At the hybrid DFT (HSE06) level, CdTc2O8 [#164] shows an in-plane averaged mh* at the HSE06 level of 3.06 m_e.